Calculated properties

amorphous-phase InGaZnO4, O atom (bonded to 2 In, 1 Ga and 1 Zn; 3.70 Å from the defect) at an O vacancy (charge 0; the missing O was bonded to 2 In and 1 Zn; nearest metals In at 1.8 Å, In at 1.8 Å, Zn at 2.9 Å, Zn at 3.4 Å and Ga at 3.6 Å) | r2SCAN (remark: not checked against measurements; a learned potential made the glass; with the core hole its sign may differ) | ΔEB(O 1s, initial state) with respect to the pristine-film O average -0.42 eV | O 1s binding energy shift without final-state effects, relative to the same atom in the absence of the defect -0.06 eV